[transition-state theory on rev-vdW-DF2//r²SCAN+rVV10 (no better than guessing on published processes)] clean Ru(0001) vs. β-Si3N4(0001) (6.0 OH/nm², 6.0 NH/nm²), initial uptake of tricarbonyl(trimethylenemethane)ruthenium after the inhibitor acetylacetone (enol) (100 Pa; a full layer wherever it stays), p_precursor = 10 Pa (remark: this method missed its lab check on sticking probabilities; first steps on ideal surfaces, not a film's selectivity; the limits are for a further step that takes 1 s or no time; the slab has a lower form; this approach missed its lab check on selectivity; uptake on Ru(0001) is rough; uptake on hydroxylated Si3N4 may be too low): lower bound on log₁₀(r_Ru(0001)/r_Si3N4) for hydroxylated Si3N4 at 250 °C = 2.8, lower bound on log₁₀(r_Ru(0001)/r_Si3N4) for hydroxylated Si3N4 at 350 °C = 2.3, upper limit of the base-10 logarithm of the rate of uptake on Ru(0001) relative to that on hydroxylated Si3N4 at 250 °C = 5.2, upper limit of the base-10 logarithm of the rate of uptake on Ru(0001) relative to that on hydroxylated Si3N4 at 350 °C = 5.3